Computed values

crystal & space group & case & functional & calculated band gap [eV] \\
\hline
Sn$_2$AlNbO$_6$ & Pmm2, no. 25 & - & M05-2X & 4.82 \\
CuNiSb$_2$ & P$\bar{3}$m1, no. 164 & - & HISS & 0.00 \\
ordered CGe$_{0.4}$Si$_{0.6}$ & Imm2, no. 44 & - & rSCAN & 0.00 \\
ZnPt$_2$In & Cmcm, no. 63 & - & PBEsol & 0.00 \\
NaGaSTe & Cc, no. 9 & lattice fixed to that of AgGaSTe & PBEsol & 1.64 \\
A15 Cr$_3$Pt & - & 1.5 GPa & MS-B86bl & 0.00 \\
Hf2Sn & I4/mcm & - & HSE12s & 0.00 \\
NaSrScF$_6$ & P312, no. 149 & - & DD-r2SCANH & 13.03 \\
Co4MnFe3 & Im-3m & - & r2SCAN+rVV10 & 0.00 \\
Ga$_5$Al$_3$TeSe$_7$ & P3m1, no. 156 & - & HSE06+D3(BJ) & 1.03 \\
Cu$_3$Sn$_2$Pb & R32, no. 155 & lattice fixed to that of Ir$_3$Sn$_2$Pb & HSE12 & 0.00 \\
IrGa & Pnma, no. 62 & - & HISS & 0.00 \\
Cu$_3$Sn$_4$ & C2/m, no. 12 & sheared by +2.25% between the [100] and [010] axes & HSE12 & 0.00 \\
In$_2$NiCu & P4/mmm, no. 123 & - & r2SCAN & 0.00 \\
CuAgCdGeS$_2$Te$_2$ & C2, no. 5 & lattice fixed to that of CuAgCdSiS$_2$Te$_2$ & HSE06 & 0.79 \\
RbTlS2 & P-6m2 & - & TPSSh & 2.14 \\